Simulation summary

* BaCaMgAu2 (space group I-4m2), neutral Ca vacancy, 25-atom cell: HSE06 hybrid DFT DOS within ~0.4 eV of EF 0.498 states/eV per atom
* Mn6CoPt (space group P4/mmm, #123), Fe at the Co position, substitution level 1/4: DFT (PBEsol) (remark: doubtful) DOS within ~0.4 eV of EF 0.922 states/eV per atom, electron spin polarization in an energy window around EF -4.38 %, total spin magnetic moment of the cell 8.777 μB, highest spin moment of any atom 2.574 μB
* AuSnSb (space group F-43m, #216): TASK (remark: doubtful) DOS within ~0.4 eV of EF 0.419 states/eV per atom
* SnZrNb2S8 (space group P3m1, #156): rev-vdW-DF2 DOS within ~0.4 eV of EF 0.356 states/eV per atom
* La2PAs (space group P4/mmm, #123), neutral P self-interstitial, calculated in a cell of 32 atoms: DFT (PBEsol) DOS within ~0.4 eV of EF 0.213 states/eV per atom
* C14 Laves phase Na2Ba (space group P6_3/mmc, #194): optB88-vdW DOS within ~0.4 eV of EF 0.795 states/eV per atom
* TiTaNbRh (space group P4mm, #99), Au at the Rh position, x_Au = 25%: r2SCAN meta-GGA DOS within ~0.4 eV of EF 0.791 states/eV per atom
* CrNi3Te4 (space group P-43m, #215), neutral antisite Ni on the Cr sublattice, calculated in a cell of 32 atoms: BLYP DOS within ~0.4 eV of EF 0.806 states/eV per atom, electron spin polarization in an energy window around EF -0.48 %, total spin magnetic moment of the cell 1.094 μB, highest spin moment of any atom 0.707 μB
* SrAg8Ga4 (space group P-1, #2): r2SCAN meta-GGA DOS within ~0.4 eV of EF 0.286 states/eV per atom
* Mg5Ta3N8 (space group R-3m, #166): SCAN+rVV10 DOS within ~0.4 eV of EF 0.153 states/eV per atom
* Ti11NbNi12Ag6 (space group Amm2, #38): DFT (PBEsol) DOS within ~0.4 eV of EF 0.853 states/eV per atom
* Ti2Ta2CoAl7 (space group Imm2, #44), neutral Ti vacancy (site 1 of 2), calculated in a cell of 24 atoms: DFT (PBEsol) DOS within ~0.4 eV of EF 0.539 states/eV per atom, total spin magnetic moment of the cell 0.000 μB, highest spin moment of any atom 0.000 μB